- amorphous SiO2 surface with an OH density of 4.1 nm⁻², reaction hexyne → C6H10(HO)* (in which the surface's Si-O bond parts, with what it took from the surface in brackets; hexyne = 3-hexyne), cell footprint 1.45 nm²: rev-vdW-DF2//r2SCAN+rVV10 (remark: not checked against measurements; one patch of a glass that a learned potential made; the slab has a lower form) annealed-surface reaction energy, separated reactants to adsorbed products -0.95 eV
- gas-phase dissociation HfCl3(OSiMe3)⁺ → HfCl3⁺ + OSiMe3: ωB97M-V//ωB97X-D3(BJ) (remark: not checked against measurements) energy of dissociation at 0 K 4.38 eV
- Rh_3 on Si(100)-(2×1) fully terminated by Cl at one Cl per dimer atom, minimum-energy geometry found, adsorbate–surface reaction allowed: DFT (PBEsol) (remark: the same calculation in r2SCAN+rVV10 missed its lab check; an atom lies within the surface; it reacts with the surface, and a lower structure may well be missing) E_b = [n E_adatom/slab − E_cluster/slab − (n − 1) E_slab]/n 0.51 eV, energy per atom relative to the bulk metal 0.06 eV, binding energy per atom relative to free atoms (positive = bound) 6.61 eV
- Hf0.5Zr0.5O2 + 6.25 at.% La + 6.25 at.% Ta (cation basis), orthorhombic Pbca, antipolar, relaxed lattice parameters and positions (zero stress), one Hf14Zr14La2Ta2O64 SQS, no configurational averaging: HSE06 on r2SCAN+rVV10 geometries (remark: not checked against measurements) energy of the highest filled state with respect to the polar Pca2_1 phase's, with the anions as the alignment reference -0.03 eV, conduction-band offset relative to the polar Pca21 phase (anion-aligned) -0.11 eV
- amorphous TiO2 with 4.1 OH per nm², HfCl4 adsorbed on a full inhibitor layer of 3-hexyne (bound by hexyne + H* → C6H11*; 2.7 per nm²), 1.46 nm² cell: transition-state theory on rev-vdW-DF2//r2SCAN+rVV10 (remark: not checked against measurements; one patch of a glass that a learned potential made; with estimated vibrations) Arrhenius parameter E_a of molecular desorption at 250 °C 1.58 eV, base-10 logarithm of the rate constant for desorption of the intact molecule in s⁻¹ at 150 °C -1.0, base-10 logarithm of the rate constant for desorption of the intact molecule in s⁻¹ at 250 °C 2.6, base-10 logarithm of the rate constant for desorption of the intact molecule in s⁻¹ at 350 °C 5.1
- gas-phase electron–AsH2I collision process yielding the AsHI⁺ fragment ion, a neutral H atom and 2 free electrons: B2GP-PLYP-D3(BJ)//ωB97X-D3(BJ) (remark: not checked against measurements) thermochemical threshold at 0 K 11.26 eV
- cubic boron arsenide [F-43m, No. 216], beryllium at the boron position, [defect] = 1×10²⁰ cm⁻³, q = -1, ignoring scattering from mobile carriers: HSE06 (partly with r2SCAN force constants) + T-matrix and Boltzmann transport (remark: the same calculation in r2SCAN missed its lab check on dopants that give free carriers) reduction in lattice thermal conductivity at 300 K 81 %, Δ(1/κ) at 300 K 2.5 m K/kW
- alpha-aluminum oxide, oxygen vacancy adjacent to the hydrogen interstitial, charge +1, C2 symmetry, local vibrational mode: the highest of 3: RPBE at r2SCAN's lattice (remark: the H fills the vacancy) harmonic vibrational wavenumber 1284 cm-1
- gas-phase reaction HfCp2Cl2 + Si(O)(OSiH3)2 → Hf(OSi(OSiH3)2(cyclo[CHCHCHCHCH]))CpCl2, second reactant: a molecular model of a silanone, which is an Si=O; surface modeled: silica: transition-state theory with Eckart tunneling on PBE0-D3(BJ)//ωB97X-D3(BJ) (remark: not checked against measurements) decadic logarithm of the reaction rate constant in cm³ per molecule per second at 100 °C in the high-pressure limit -21.5, decadic logarithm of the reaction rate constant in cm³ per molecule per second at 200 °C in the high-pressure limit -20.5, decadic logarithm of the reaction rate constant in cm³ per molecule per second at 300 °C in the high-pressure limit -19.7, decadic logarithm of the reaction rate constant in cm³ per molecule per second at 400 °C in the high-pressure limit -19.2
- oxygen-deficient wurtzite Zn0.67Mg0.33O (6.25% of O sites vacant, no charge compensation), relaxed lattice parameters and positions (zero stress), one Zn32Mg16O45 SQS, no configurational averaging: hybrid DFT (HSE06) (remark: not checked against measurements) piezoelectrically stiffened longitudinal sound velocity along the c axis 6.35 km/s
- *BH3 → *BH2 + *H on (CH3)3CN*-precovered Mo(110), 2.9 (CH3)3CN* nm⁻², 1.75 nm² of surface per periodic cell: optB88-vdW//rev-vdW-DF2 (remark: not checked against measurements) ΔE_rxn (species adsorbed separately) -0.20 eV
- substitutional O at a top-layer Sc site of the Sc-terminated ScSi(010) surface, axes c < a < b, O relaxes off the site: RPBE on rescaled rev-vdW-DF2 geometries (remark: the same calculation in rev-vdW-DF2 missed its lab check on pure metals; run without spin, though it may be magnetic; metastable, as the impurity lies lower away from the site) ΔE for host + H2O(g) → host with O replacing one Sc + H2(g) + Sc(s) 1.42 eV, E_seg (vs. equivalent site 4.8 Å deep, negative when this site is preferred) -1.11 eV